First-principles data

We ran r²SCAN on ScIn2AuO6 [P-1] and found that its directionally averaged hole effective mass (harmonic mean) is 1.810 m_0, its maximum zone-centre phonon frequency ω$_{max}$ of the modelled cell is 658.1 cm^-1 and its mixing energy relative to Sc$_{3}$AuO$_{6}$ and In$_{3}$AuO$_{6}$ in the P$\bar{1}$ structure is 25.21 meV/atom. We ran LDA on Al$_{4}$CuInO$_{8}$ [R3m] (remark: doubtful) and found that its directionally averaged hole effective mass (harmonic mean) is 4.603 m_0. When Ag$_{2}$AlInS$_{2}$Se$_{2}$ [C2] is calculated with r²SCAN (remark: doubtful), the directionally averaged hole effective mass (harmonic mean) is 0.613 m_0. We ran r²SCAN on Bi$_{2}$Cs$_{3}$Li$_{3}$ [R$\bar{3}$m] and found that its directionally averaged hole effective mass (harmonic mean) is 1.259 m_0. We ran GGA-PBEsol on In$_{2}$O$_{6}$Sr$_{3}$ [I4/mmm] and found that its directionally averaged hole effective mass (harmonic mean) is 0.883 m_0. When Cd3InGa2Sb3S3 [Cm] is calculated with HISS+SOC, the directionally averaged hole effective mass (harmonic mean) is 0.142 m_0 and the mixing energy relative to CdGaSbS and CdInSbS in the R3m structure is -0.788 meV/atom. We ran r²SCAN+SOC on Hg$_{2}$Mg$_{2}$S$_{3}$Se [Pmm2] and found that its directionally averaged hole effective mass (harmonic mean) is 0.407 m_0. We ran r²SCAN+D3(BJ) on P$_{4}$SiSnZn$_{2}$ [I$\bar{4}$] and found that its directionally averaged hole effective mass (harmonic mean) is 0.256 m_0. We ran vdW-DF2 on LiAuO2 [Cmcm] (remark: doubtful) and found that its directionally averaged hole effective mass (harmonic mean) is 1.924 m_0. When LaBiO2S [P3m1] is calculated with r²SCAN (remark: doubtful), the directionally averaged hole effective mass (harmonic mean) is 1.067 m_0. When Al$_{2}$BaMoO$_{9}$Sr$_{2}$ [P$\bar{3}$m1] is calculated with GGA-PBEsol (remark: doubtful), the directionally averaged hole effective mass (harmonic mean) is 1.196 m_0. We ran r²SCAN on B2PN [R3m] and found that its directionally averaged hole effective mass (harmonic mean) is 0.289 m_0, its Hill shear modulus is 194.7 GPa, its E$_{VRH}$ is 453.3 GPa, its C$_{11}$ is 451.2 GPa and its C$_{12}$ is 106.6 GPa. We ran LDA on AuGeP [R3m] and found that its directionally averaged hole effective mass (harmonic mean) is 0.260 m_0. We ran GGA-PBEsol on CNNaO [R3m] and found that its directionally averaged hole effective mass (harmonic mean) is 2.441 m_0. When GeMgO$_{3}$ [R32] is calculated with r²SCAN+D3(BJ)-ATM (remark: doubtful), the directionally averaged hole effective mass (harmonic mean) is 2.585 m_0. We ran GGA-PBEsol on Ag$_{2}$O$_{4}$Rb$_{2}$Th [C2/m] and found that its directionally averaged hole effective mass (harmonic mean) is 1.694 m_0, its Hill shear modulus is 19.11 GPa, its E$_{VRH}$ is 51.24 GPa, its maximum zone-centre phonon frequency ω$_{max}$ of the modelled cell is 619.8 cm^-1, its Hill-averaged Poisson ratio is 0.341 and its polycrystalline longitudinal sound velocity is 3.464 km/s. We ran LDA on CaBa2Br6 [R-3m] (remark: doubtful) and found that its directionally averaged hole effective mass (harmonic mean) is 1.665 m_0. When HgPb$_{6}$S$_{6}$Se [R3m] is calculated with GGA-PBEsol, the directionally averaged hole effective mass (harmonic mean) is 0.628 m_0. We ran GGA-PBEsol on Br$_{3}$INa$_{4}$ [I$\bar{4}$2m] (remark: doubtful) and found that its directionally averaged hole effective mass (harmonic mean) is 2.891 m_0. When AsMg$_{2}$P$_{2}$SbSi$_{2}$ [P1] is calculated with GGA-PBEsol, the directionally averaged hole effective mass (harmonic mean) is 0.258 m_0, the Hill shear modulus is 26.05 GPa, the E$_{VRH}$ is 68.66 GPa, the maximum zone-centre phonon frequency ω$_{max}$ of the modelled cell is 465.9 cm^-1, the mixing energy relative to MgSiPAs and MgSiPSb in the Cc structure is 7.993 meV/atom and the Hill-averaged Poisson ratio is 0.318. We ran r²SCAN on Mg$_{5}$N$_{2}$Sb$_{2}$Sr [I4/mmm] and found that its directionally averaged hole effective mass (harmonic mean) is 0.167 m_0 and its maximum zone-centre phonon frequency ω$_{max}$ of the modelled cell is 493.1 cm^-1. When Sr2CAs2ClBr [Cm] is calculated with LDA, the directionally averaged hole effective mass (harmonic mean) is 0.538 m_0. We ran r²SCAN on Cd$_{2}$S$_{2}$Te$_{3}$Zn$_{3}$ [R3m] and found that its directionally averaged hole effective mass (harmonic mean) is 0.295 m_0. We ran PBEsol+D3(BJ) on Au2SiS3 [Cc] and found that its directionally averaged hole effective mass (harmonic mean) is 0.575 m_0.